Bi2CuMnO6 (space group P1) / r2SCAN / V/N 12.0 Å³/atom